copper dialuminide (CuAl2) [I4/mcm], random vacancies on the Cu sublattice, concentration 36% on the copper sublattice, 11.9 per 100 sites overall by LDA on PBEsol geometries (remark: a cell changed shape, which a film might not allow) => density of states at the Fermi level 0.40 states/(eV atom)